tantalum mononitride (space group No. 187), He trapped at a vacancy of N, He next to 2 N and 4 Ta / RPBE on rescaled r2SCAN geometries (remark: not checked against measurements) / Eb of interstitial He to the vacancy (no ZPE, Eb > 0 for attraction) 1.42 eV / trapping energy of interstitial helium at the vacancy (positive if trapping is favourable, including r2SCAN zero-point energy) 1.50 eV
IGZO (space group No. 10), N_O–Sn_Ga center, Ga and Zn ordered in rows, charge +1, spin 1/2, on the O site with 2 Ga and 2 Zn at a mean 2.03 Å, about C1 symmetry, nucleus: O with 1 Zn at 1.99 Å and 3 In at 2.16 to 2.17 Å, 2.89 Å from the atom with the most spin / DD-PBE0 on HSE06 geometries / isotropic ¹⁷O HFCC -9.57 MHz / axial component of the ¹⁷O hyperfine tensor, (A∥ − A_iso)/2 -5.37 MHz / nuclear quadrupole coupling constant of ¹⁷O 0.46 MHz / spin density integrated over the atom's Voronoi cell 0.029 electrons
elementary step *HCHO → *CH2 + *O over Sc/Si-terminated ScSi(010) (lattice parameters ordered c < a < b) / optB88-vdW//rev-vdW-DF2 (remark: the same calculation in rev-vdW-DF2 missed its lab check) / activation energy from the adsorbed reactant 1.07 eV / transition-state energy relative to the gas-phase reactant -1.14 eV
bare TiN(100), reaction SiMe3(NMe2) → SiMe3* + NMe2* (dissociative adsorption), 1.16 nm² cell / r2SCAN+rVV10 / d(Si–N) at the TS (bond cleaved) 1.97 Å / lower bound on the imaginary vibrational wavenumber of the transition state 136 cm^-1
the second transition state in the aqueous cleavage of the Si-Si bond of Si(OSiH3)(SiH3)(OH)-SiH3 (a cluster model of silicon with oxygen) by F⁻, 3 further explicit waters, etchant at 1 mol/L, associative path; at this point: Si-Si breaks and H transfer / B3LYP-D4/C-PCM / length of the Si–Si bond to the leaving group 3.340 Å / imaginary frequency (absolute value) 48 cm^-1
gas-phase ZrCl homolysis to Zr and Cl / B2GP-PLYP-D3(BJ)//ωB97X-D3(BJ) (remark: not checked against measurements; a ground state's spin is unsure; an atom's spin-orbit lowering may be too small) / bond dissociation energy D_0 4.62 eV
m-HfO2 (-131) twin boundary / HSE06 (remark: not checked against measurements) / ideal work of separation 2.39 J m⁻²
SiI2 on the Si-terminated IrSi(011) surface (axes b < a < c) / detailed balance with unit sticking on optB88-vdW//rev-vdW-DF2 (remark: the same calculation in rev-vdW-DF2 missed its lab check on binding energies) / log10 of the desorption rate constant in s⁻¹ at 200 °C -16.2 / log10 of the desorption rate constant in s⁻¹ at 300 °C -10.4 / log10 of the desorption rate constant in s⁻¹ at 400 °C -6.3
substitutional nitrogen impurity (N_O) in amorphous In-Ga-Zn-O of composition In:Ga:Zn = 1:1:4, at an O site originally bonded to Ga at 1.85 Å, Ga at 1.85 Å, Zn at 1.92 Å, Fermi level at the conduction band minimum, against ½N2 and ½O2 / HSE06 (remark: a learned potential made the glass; not checked against measurements, and a related check on crystals missed; a single hole may be bound too weakly; one site in one model) / energy of formation for charge state 0 4.49 eV
wurtzite zinc(II) oxide (space group No. 186), Cu_Zn center, charge +1, spin 1, about C1 symmetry, nucleus: Cu with 4 O at 1.88 to 1.91 Å, part of the defect and with the most spin / HSE06 / spin density integrated over the atom's Voronoi cell 1.006 electrons / net s-electron spin within the atom's projector augmented-wave sphere -0.009 electrons / p-orbital spin population in the atom's PAW sphere 0.018 electrons / atomic d spin population ρd (PAW sphere) 0.978 electrons
(100)-oriented HfF4 surface, ligand transfer F* + SOCl2 → Cl* + SOFCl, which hands Cl to a top Hf atom (originally bonded to 6 F), 1.52 nm² cell / r2SCAN+rVV10 / ZPE(TS) − ZPE(adsorbed state) -0.03 eV / ΔZPE of the transition state relative to the separated reactants 0.02 eV / ΔZPE of adsorption before reaction 0.05 eV / ZPE correction to the reaction energy (separated reactants → separated products) 0.01 eV
the transition state of the gas-phase silylation IrCl3 + SiH4 → Ir(SiH3)Cl2 + HCl, triplet path, step 1 of 2 / ωB97X-D3(BJ) / iridium–chlorine distance for the bond that the reaction cleaves 2.23 Å / Mayer bond order of the Ir–Cl bond broken in the reaction 1.04 / hydrogen–silicon distance for the bond that the reaction cleaves 1.86 Å / Mayer bond order of the H–Si bond broken in the reaction 0.31 / Ir–Si distance (bond formed in the reaction) 2.40 Å / Ir-Si Mayer bond order (bond formed by the reaction) 0.75
reactant complex of the gas-phase reaction WCl5 + cyclo[NHSiH2NHSiH2] → W(cyclo[NSiH2NHSiH2])Cl4 + HCl, doublet; second reactant: a molecular model of a silazane ring of two Si; surface modeled: silicon nitride / ωB97X-D3(BJ) / tungsten–chlorine distance for the bond that the reaction cleaves 2.30 Å / Mayer bond order of the W–Cl bond broken in the reaction 1.09 / hydrogen–nitrogen distance for the bond that the reaction cleaves 1.02 Å / Mayer bond order of the H–N bond broken in the reaction 0.88 / W–N distance (bond formed in the reaction) 2.20 Å / W-N Mayer bond order (bond formed by the reaction) 0.50
bare rutile TiO2(110), ordered monolayer of the thiol C4H10S (R-SH → RS* + H*, R = butyl, H* on a surface anion), 3.49 molecules per nm², 2 per cell / optB88-vdW on rev-vdW-DF2 geometries (remark: not checked against measurements; sensitive to the slab's thickness; protons moved, so the layer isn't quite the equation's product) / energy change per molecule on reaction of the gas with the uncoated surface (negative if energy is released) -1.36 eV
a-SiO2 with a surface OH coverage of 4.1 per nm², triethylaluminium adsorbed on a full inhibitor layer of (dimethylamino)trimethylsilane (bound by SiMe3(NMe2) + H* → SiC3H9* + C2H7N; 2.8 per nm²), 1.45 nm² cell, gas at 10 Pa / transition-state theory on HSE06-D3(BJ)//r2SCAN+rVV10 (remark: not checked against measurements; one patch of a glass that a learned potential made; the slab has a lower form; with estimated vibrations) / lg θeq for molecular adsorption at 250 °C, with no reactions considered -7.0
a-InGaZnO (In:Ga:Zn = 1:2:1), Ga atom (bonded to 4 O; 2.53 Å from the defect) at interstitial H (charge -1; as a hydroxyl; nearest metals Ga at 2.5 Å, Ga at 2.6 Å, Ga at 2.6 Å, In at 2.7 Å and Ga at 3.4 Å) / r²SCAN (remark: such values missed their lab check; a learned potential made the glass; metals trap two of the electrons, and in HSE06 such forms are almost never as stable as charge +1; includes a lasting rearrangement of the glass) / ⁷¹Ga quadrupole coupling C_Q (eQV_zz/h) -16.1 MHz / EFG tensor asymmetry 0.44
oxygen vacancy with 2 incorporated fluorine atoms near the interface of amorphous Al2O3 on amorphous InGaZnO4, 1.5 Å into the amorphous InGaZnO4 from interface 1 / HISS (remark: one site in one model; a nearby site is lower; a lower state of another sort isn't counted; a lower structure may be missing; not checked against measurements) / ΔE of the passivation reaction with F2 molecules as reference, EF = midgap of a-InGaZnO4 (ΔE < 0 exothermic) -5.74 eV / ΔE_rxn for passivation from 2 HF releasing H2 (exothermic negative), at mid-gap EF of amorphous InGaZnO4 0.34 eV
gas-phase reaction CH3CH(CH3)NCCH2 → CH3CHCH3 + CH2CN / RPBE//PBE0-D3(BJ) (remark: not checked against measurements) / enthalpy of reaction at 298 K 187.2 kJ mol⁻¹
isobutene adsorbed on bare Cu(111), coverage 1.14 per nm², intact / vdW-DF2 (remark: the same calculation in r2SCAN+rVV10 missed its lab check) / adsorption energy (negative if bound) -0.40 eV
diamond cubic silicon, B_Si–Cr_i center, charge +1, spin 2, about Cs symmetry, nucleus: B with 4 Si at 2.09 to 2.19 Å and 1 Cr at 2.23 Å, part of the defect, 2.23 Å from the atom with the most spin / r2SCAN on HSE06 geometries (remark: in a test radical the isotropic part was over 25% off the all-electron value) / isotropic ¹¹B hyperfine coupling constant -8.36 MHz / axial part b of the boron-11 hyperfine tensor (where A∥ = a + 2b) -1.14 MHz
CoCl2* + SiH3* → CoCl* + SiH3Cl* step on the (111) surface of CoSi2 with Si termination / harmonic transition-state theory on r2SCAN+rVV10//rev-vdW-DF2 (remark: the same calculation in rev-vdW-DF2 missed its lab check on barriers; only an estimate, as no saddle converged; further bonds break past the saddle) / base-10 logarithm of the per-site forward rate constant in s⁻¹ at 200 °C and unit coverages 3.7 / base-10 logarithm of the per-site forward rate constant in s⁻¹ at 300 °C and unit coverages 5.7 / base-10 logarithm of the per-site forward rate constant in s⁻¹ at 400 °C and unit coverages 7.0 / log10 of the reverse reaction rate per site in s⁻¹ at unit coverages and 300 °C 13.1
IrAl(110) slab with Al/Ir termination carrying adsorbed Al(CH3CH(CH2)CH3)2 / rev-vdW-DF2 / net charge of the adsorbed species by Bader analysis 0.66 e / work function change upon adsorption at one adsorbate per 1.02 nm² -0.75 eV / highest harmonic wavenumber of the adsorbate 2985 cm^-1
Zn-Si co-doped wurtzite AlN with 8.33% Zn and 8.33% Si on the cation sites, (0001) film at -2% biaxial strain, one quasi-random Al40Zn4Si4N48 cell, uniform polarization reversal through the layered hexagonal structure / HSE06 on r2SCAN+rVV10 geometries / calculated energy gap (at the transition state) 4.49 eV
shorted MIM capacitor with a wurtzite AlN(0001) layer and SrMoO3(001) electrodes (MoO2 termination), 8 cation planes thick, cubic perovskite SrMoO3 strained to fit the film, single domain / r2SCAN+rVV10 (remark: not checked against measurements; an electrode reconstructed; an interface reacted; sensitive to spin) / out-of-plane electric field Ez inside the film (negative if antiparallel to P) -7.7 MV/cm